First-principles data

added La atom in a-TaC, relaxed from the largest voids, mean over sites; DFT (r2SCAN) (remark: a learned potential made the glass); Bader charge of La at the saddle point of the lowest-barrier hop 1.28 e; La Bader volume in the transition state for the lowest-barrier migration hop 18.8 Å^3; magnetic moment of La at the easiest hop's saddle 0 μB; nearest-neighbour distance of La at the saddle point of the lowest-barrier hop 2.40 Å
aqueous cleavage of the Si-As bond of SiH2(OH)-AsH2 (a cluster model of arsenic-doped silicon) by HF2⁻ with NH4⁺, 3 further explicit waters, etchant at 1 mol/L, its parts already together, associative path; ωB97M-V/SMD//B3LYP-D4 (remark: this method missed its lab check); gas-phase electronic term ΔE‡_gas of the Gibbs energy of activation at 25 °C -9.6 kJ mol⁻¹; continuum solvation contribution to the Gibbs energy of activation at 25 °C 6.4 kJ mol⁻¹; ΔZPVE term in ΔG‡ (25 °C) 5.7 kJ mol⁻¹; thermal enthalpy term ΔH‡_therm of the Gibbs energy of activation at 25 °C -0.8 kJ mol⁻¹; −TΔS‡ at 25 °C 49.9 kJ mol⁻¹
diamond cubic Si, Ni–In defect pair ($\mathrm{Ni_{i}}$–$\mathrm{In_{Si}}$), charge -1, atom: Ni with 6 Si at 2.32 to 2.37 Å and 1 In at 3.07 Å, part of the defect; PBEsol ΔSCF on r2SCAN geometries (remark: such values missed their lab check, which had only other elements; one k-point can split like atoms by about 0.3 eV); Ni 2p XPS chemical shift vs. interstitial Ni (q = 0) -0.37 eV
a Ga dangling bond (backed by two As and one O) near the interface of Al2O3 on cation-terminated In0.5Ga0.5As(001), 0.5 Å into the In0.5Ga0.5As from interface 1, the upper cation-terminated (001) face of In0.5Ga0.5As against Al2O3, total charge 0, reaction: among the atoms of Ga• + HCl, a step that breaks As-In, In-O, O-Al and Cl-H and forms In-O, In-Cl, Ga-H and Al-O; LC-ωPBE (remark: one path at one site in one model; a more direct path may be much lower; not checked against measurements); E$_{a}$,rev 1.34 eV
otherwise clean 2×2-reconstructed InP(111)A, reaction AsH3(g) + Cl* → AsH2* + HCl(g) (exchange with a surface group; the molecule's H atom bonds to the surface group's Cl atom, and the rest of the molecule stays on the surface) at a surface In atom, a neighbouring P bears H, 1.80 nm² cell; ωB97M-V//r2SCAN+rVV10 (remark: not checked against measurements); pre-reaction adsorption energy, negative when bound -0.57 eV; overall reaction energy, from separated reactants to separated products 0.99 eV; reaction energy from separated reactants to adsorbed products, before desorption 0.51 eV; E$_{des}$ (product) 0.48 eV
pristine cobalt (0001) substrate, C atom (bonded to 2 H and 2 C) of intact adsorbed EtCOOH, coverage 1.19 per nm²; r2SCAN on r2SCAN+rVV10 geometries (remark: the hole is probably overscreened in this small cell; a charge-transfer final state, so the main line may lie higher); Bader charge of C with the core hole (hole charge included) -1.06 e; adsorbate Bader electron gain in the core-hole state (overstates charge transfer) 0.61
monoclinic HfO$_{2}$, In–F defect pair ($\mathrm{In_{Hf}}$–$\mathrm{F_{O}}$), charge +1, spin 1/2, on the O site with 3 Hf at a mean 2.08 Å, about C1 symmetry, nucleus: O with 2 Hf at 2.14 to 2.26 Å and 1 In at 2.20 Å, with the most spin; PBEsol on HSE06 geometries; ¹⁷O isotropic hyperfine coupling constant -18.8 MHz; ¹⁷O anisotropic HFCC A$_{aniso}$ (A∥ = A$_{iso}$ + 2A_aniso) -71.3 MHz; oxygen-17 quadrupole coupling constant (QCC) -6.79 MHz; atomic spin population (Voronoi partitioning) 0.491 electrons
(Mg, Si) co-doped layered hexagonal Al$_{0.67}$Sc$_{0.33}$N with 8.33% Mg and 8.33% Si on the cation sites, layers held flat, stress-free, one quasi-random Al24Sc16Si4Mg4N48 cell; HSE06 on r2SCAN+rVV10 geometries (remark: not checked against measurements); energy difference from the wurtzite phase, E − E$_{wurtzite}$ 85.8 meV per formula unit
diamond-cubic Ge (Fd$\bar{3}$m, no. 227), O–C defect pair ($\mathrm{O_{i}}$–$\mathrm{C_{Ge}}$), at the measured lattice, charge 0, Cs symmetry, local vibrational mode: the 3rd highest of 5; hybrid DFT (HSE06); harmonic frequency calculated in the 64-atom host supercell with one k-point 543 cm-1
amorphous oxide of Ga and Zn in the atomic ratio 1:2, O atom (of a hydroxyl; neighbours Ga at 1.85 Å (which has 4 O), Zn at 2.00 Å (4 O), Zn at 2.32 Å (5 O); H at 1.002 Å; 1.0 Å from the defect) at interstitial H (charge +1; as a hydroxyl; nearest metals Zn at 2.2 Å, Ga at 2.5 Å, Zn at 2.5 Å, Zn at 2.9 Å and Ga at 3.0 Å), 1 eV broadening, energy scale calibrated to ZnO's measured peak; LAK with a full core hole on r2SCAN geometries (remark: such values missed their lab check; a learned potential made the glass); photon energy at which the O K-edge absorption cross section first reaches 0.25 Mb 533.93 eV; O K-edge absorption centroid position in the 528–548 eV window 539.92 eV; oxygen K-edge absorption peak energy (1st of 2 peaks) 539.1 eV; O K-edge absorption peak energy (2nd of 2 peaks) 544.4 eV
pristine copper (111) substrate, C atom (bonded to 3 H and Si) of intact adsorbed SiMe(NMe2)3, coverage 1.14 per nm²; r2SCAN+rVV10; smallest bonded C–H distance 1.09 Å; max. C-H bond distance 1.10 Å; d(C–Si) 1.85 Å; height relative to the topmost heavy atom of the surface before adsorption 3.2 Å
TaB$_{2}$ (P6/mmm, no. 191), substitutional Fe impurity at the Ta site ($\mathrm{Fe_{Ta}}$); RPBE on r2SCAN geometries; local magnetic moment on Fe 0 μB
clean Cu$_{2}$O(111) surface, surface O atom (bonded to 3 Cu, and to Al of the adsorbate; 0.4 Å below the adsorbate-free surface's top heavy atom) beside reacted AlMe2(OiPr) (split into C4H10AlO (on Cu and O) and CH3 (on O)), coverage 0.81 per nm²; r2SCAN on r2SCAN+rVV10 geometries (remark: another termination may be more stable; the surface is metastable, as it has a lower form; includes a rearrangement of the slab; other products may be lower); ground-state Bader charge of O -1.31 e; Bader charge of O with the core hole (hole charge included) -0.85 e
aqueous [Y(C4H5O6)(H2O)6]²⁺, dodecahedral, singlet, ligand bound by 1 alcohol OH and 1 carboxyl O, protonated at alcohol O, carboxyl O and coordinated alcohol O; ligand, in any protonation state: L-tartrate; B3LYP-D4/C-PCM with no outer waters; internuclear distance between the most positively charged H and the O bonded to it 0.971 Å; zero-point energy 649.7 kJ mol⁻¹; coordination number of Y 8
m-HfO$_{2}$($\bar{1}$11) fluorinated to 18.3 F per nm², reaction Hf* + 4 F* + Ga(NMe2)3(g) → Hf vacancy + HfF3(NMe2)(g) + GaF(NMe2)2(g) at a top Hf atom (originally bonded to 6 F; already out on the surface, 6.3 Å from its lattice site), in a rebuilt form of the surface, 1.31 nm² cell; HSE06-D3(BJ)//r2SCAN+rVV10 (remark: r2SCAN+rVV10 missed its lab check on which materials etch; the surface has many rebuilt forms, and lower ones may exist; the surface is metastable, as it has a lower form); overall reaction energy per atom removed 2.82 eV
a-Si:H (10% H, H$_{12}$Si$_{108}$ cell), reaction Si-H + NH3 → Si-NH2 + H2 of one molecule with one Si-H bond, at one 1.51 Å bond picked for a low product, with the attacked Si bonded to 1 H and 3 Si, and the leaving H to 1 Si, in the product; r2SCAN+rVV10 (remark: a learned potential made the glass); d(Si–N) between the attacked atom and the N from the molecule 1.75 Å